At the rev-vdW-DF2 level, the reaction Ti(N(CH3)2)2Cl2* → Ti(CH3NCH2)(N(CH3)2)Cl2* + H* on Al-terminated γ-TiAl(110) precovered with 7.3 Cl per nm² (surface cell area 1.37 nm²) (remark: this method missed its lab check on clean surfaces' barriers; the layer has a lower arrangement that the search missed; the barrier may be too high, as the path starts above the reactants' lowest state; the surface itself rearranges; counts from the reactant's rearranged layer; the top may be too high, as its layer is in a higher form than the reactant's; the search may have missed a lower arrangement of the layer; may include a further rebuilding of the surface; the layer is metastable; the barrier may be too low, as DFT didn't follow the whole path; any barrier to entering the layer is left out) shows a transition-state energy relative to the gas-phase reactant of 0.06 eV.
According to r2SCAN on HSE06 geometries, Pd on Si's site in β-Si3N4 (P63/m) (charge 0, spin 1, about C1 symmetry) (remark: the ground state is unsure) has a total spin population on the N atoms of 1.11 electrons, a total spin population on the Pd atoms of 0.82 electrons and a total spin population on the Si atoms of 0.07 electrons.
According to r2SCAN+rVV10//rev-vdW-DF2, AlBrCl* → AlCl* + Br* on D0₂₃-ZrAl₃(110), Al-terminated (remark: this method puts whole depositions too far uphill) has a reaction energy for separately adsorbed reactants and products of -0.01 eV.
According to optB88-vdW on rev-vdW-DF2 geometries, an ordered monolayer of the carboxylic acid C7HF5O2 (R-COOH → RCOO* + H*, R = pentafluorophenyl, H* on a surface anion) on clean wz-ZnO(10-10) surface (1-molecule cell, 2.98 molecules/nm²) (remark: not checked against measurements) has a monolayer formation energy per molecule from the uncoated substrate and the vapor (negative values favorable) of -3.06 eV.
According to PBE0-D3(BJ)//ωB97X-D3(BJ), the silylation channel of the gas-phase GeH₄ + SiHCl₃ reaction leading to GeH₃SiCl₃ + H₂ (remark: not checked against measurements) has an activation enthalpy at 298 K relative to the separated reactants on the singlet surface of 249.1 kJ/mol.
According to r2SCAN on HSE06 geometries, the Ga_Si–Liᵢ pair in low quartz (O₂Si) (charge +1, spin 1/2, about C1 symmetry, nucleus: Si with 4 O at 1.60 to 1.64 Å, 3.8 Å from the atom with the most spin) (remark: HSE06, which gave the structure, may spread the hole too far) has an integrated spin magnetization in the atom's Voronoi volume of -0.002 electrons.
According to HSE06 on r2SCAN geometries, an O atom (bonded to 3 In; 3.98 Å from the defect) at an O vacancy (charge 0; the missing O was bonded to 2 In and 2 Zn; nearest metals Zn at 1.5 Å, In at 1.9 Å, In at 2.3 Å, Zn at 2.3 Å and Zn at 3.5 Å) in amorphous indium gallium zinc oxide with an atomic ratio of In:Ga:Zn = 3:1:1 (remark: such values missed their lab check; a learned potential made the glass; it may ionize in a larger cell) has a C_Q (e²qQ/h) of ¹⁷O of 5.87 MHz.
According to HSE06, the Mo_Ge defect in rutile GeO₂ (N↑ − N↓ equivalent to 1 μB at q = +1 and 2 μB at q = 0) (remark: such values missed their lab check) has a free-to-bound emission linewidth at 0 K (hole capture in charge state 0) of 0.62 eV.